According to r2SCAN+rVV10, a restructured bare (001) surface of monoclinic HfO2 following uptake of 11.4 HF per nm² (periodic surface cell, 1.05 nm² in area) (remark: a rebuilt layer, which a real surface needn't reach) has an initial-state mean Bader charge of the surface oxygen atoms that go on to bond 1 added H of -1.25 e, a post-modification mean Bader charge of surface O bound to 1 added H of -1.25 e, an average initial length of the O–Hf back bonds left unbroken by the modification, for surface O atoms that bond to 1 added H of 1.955 Å and a d_bb(O–Hf), mean over intact back bonds, after modification, surface O bonded to 1 added H of 2.070 Å.

At the r2SCAN+rVV10 level, α-quartz SiO2(0001) with 9.7 OH per nm² before adsorption, all in geminal Si(OH)2 pairs, after taking up 5.6 HF per nm² (periodic surface cell, 1.44 nm² in area) shows an initial-state mean Bader charge of the surface silicon atoms that go on to bond 1 added F of 3.35 e, a post-modification mean Bader charge of surface Si bound to 1 added F of 3.36 e, an average initial length of the Si–O back bonds left unbroken by the modification, for surface Si atoms that bond to 1 added F of 1.620 Å and a d_bb(Si–O), mean over intact back bonds, after modification, surface Si bonded to 1 added F of 1.608 Å.

According to r2SCAN+rVV10, NH2/NH-bearing a-Si3N4 + 5.2 HF(ads)/nm² in a rearranged geometry (periodic surface cell, 1.16 nm² in area) (remark: a rebuilt layer, which a real surface needn't reach; one patch of a glass that a learned potential made) has an average Bader charge before modification on lifted surface Si bonded to 1 added F of 3.19 e, a mean Bader charge after the modification, lifted surface Si bonded to 1 F of the added atoms of 3.27 e, an average length on the unmodified surface of the back bonds to N that stay intact, for surface Si later lifted and bonded to 1 added F of 1.717 Å and an average length of the remaining back bonds to N on the modified surface, for lifted surface Si binding 1 added F of 1.708 Å.

According to r2SCAN+rVV10, an initially bare α-Al2O3(0001) slab carrying 10.2 adsorbed HCl per nm² (periodic surface cell, 1.37 nm² in area) (remark: a rebuilt layer, which a real surface needn't reach) has an initial-state mean Bader charge of the surface aluminum atoms that go on to bond 1 added Cl of 2.55 e, a post-modification mean Bader charge of surface Al bound to 1 added Cl of 2.56 e, an average initial length of the Al–O back bonds left unbroken by the modification, for surface Al atoms that bond to 1 added Cl of 1.687 Å and a d_bb(Al–O), mean over intact back bonds, after modification, surface Al bonded to 1 added Cl of 1.764 Å.

According to r2SCAN+rVV10, HCl/AlN(10-10) (1.1 molecules nm⁻² adsorbed on the clean surface) (periodic surface cell, 0.93 nm² in area) has an initial-state mean Bader charge of the surface nitrogen atoms that go on to bond 1 added H of -2.42 e, a post-modification mean Bader charge of surface N bound to 1 added H of -2.05 e, an average initial length of the N–Al back bonds left unbroken by the modification, for surface N atoms that bond to 1 added H of 1.804 Å and a d_bb(N–Al), mean over intact back bonds, after modification, surface N bonded to 1 added H of 1.891 Å.

At the r2SCAN+rVV10 level, H-saturated Si(111) (one H bonded to each top Si atom) after 10.4 H per nm² has been adsorbed (periodic surface cell, 1.15 nm² in area) (remark: a rebuilt layer, which a real surface needn't reach) shows an initial-state mean Bader charge of the surface silicon atoms that go on to bond 1 added H of -0.01 e, a post-modification mean Bader charge of surface Si bound to 1 added H of 0.68 e, a mean interatomic distance, prior to modification, along the Si–Si back bonds that stay intact, for surface Si binding 1 added H of 2.351 Å and a final mean length of surviving Si–Si back bonds at surface Si coordinated by 1 added H of 2.343 Å.

According to r2SCAN+rVV10, bare Al(111) following nitrogen adsorption, 3.6 × 10¹⁴ cm⁻² N added (periodic surface cell, 0.83 nm² in area) (remark: a rebuilt layer, which a real surface needn't reach) has an initial-state mean Bader charge of the surface aluminum atoms that go on to bond 1 added N of 0.01 e, a post-modification mean Bader charge of surface Al bound to 1 added N of 0.94 e, a mean interatomic distance, prior to modification, along the Al–Al back bonds that stay intact, for surface Al binding 1 added N of 2.833 Å and a final mean length of surviving Al–Al back bonds at surface Al coordinated by 1 added N of 2.881 Å.

According to r2SCAN+rVV10, an otherwise bare amorphous InGaZnO4 slab carrying 1.7 adsorbed HCl per nm² (periodic surface cell, 1.16 nm² in area) (remark: a rebuilt layer, which a real surface needn't reach; one patch of a glass that a learned potential made) has an initial-state mean Bader charge of the surface gallium atoms that go on to bond 1 added Cl of 1.89 e, a post-modification mean Bader charge of surface Ga bound to 1 added Cl of 1.84 e, an average initial length of the Ga–O back bonds left unbroken by the modification, for surface Ga atoms that bond to 1 added Cl of 1.881 Å and a d_bb(Ga–O), mean over intact back bonds, after modification, surface Ga bonded to 1 added Cl of 1.850 Å.

According to r2SCAN+rVV10, an initially bare In2O3(111) slab in the bixbyite structure with 3.4 O/nm² removed and 2 F added in place of each (periodic surface cell, 1.78 nm² in area) (remark: a rebuilt layer, which a real surface needn't reach) has an initial-state mean Bader charge of the surface indium atoms that go on to bond 1 added F of 1.93 e, a post-modification mean Bader charge of surface In bound to 1 added F of 1.97 e, an average initial length of the In–O back bonds left unbroken by the modification, for surface In atoms that bond to 1 added F of 2.188 Å and a d_bb(In–O), mean over intact back bonds, after modification, surface In bonded to 1 added F of 2.168 Å.

At the r2SCAN+rVV10 level, initially bare RuAl(110), after adsorbing 4.0 N per nm² (1.00 nm² cell) (remark: r2SCAN+rVV10's magnetism here may be an artefact) shows an initial-state mean Bader charge of the surface aluminum atoms that go on to bond 1 added N of 1.72 e, a post-modification mean Bader charge of surface Al bound to 1 added N of 2.06 e, an average initial length of the Al–Ru back bonds left unbroken by the modification, for surface Al atoms that bond to 1 added N of 2.574 Å and a d_bb(Al–Ru), mean over intact back bonds, after modification, surface Al bonded to 1 added N of 2.584 Å.

According to r2SCAN+rVV10, the rearranged, fluorinated (110) surface of rutile TiO2 with terminal and bridging fluorine, after adsorbing 3.5 molecules of HF per square nanometer (periodic surface cell, 1.15 nm² in area) (remark: a rebuilt layer, which a real surface needn't reach; sensitive to the slab's thickness) has an initial-state mean Bader charge of the surface oxygen atoms that go on to bond 1 added H of -0.99 e, a post-modification mean Bader charge of surface O bound to 1 added H of -1.23 e, an average initial length of the O–Ti back bonds left unbroken by the modification, for surface O atoms that bond to 1 added H of 1.808 Å and a d_bb(O–Ti), mean over intact back bonds, after modification, surface O bonded to 1 added H of 1.951 Å.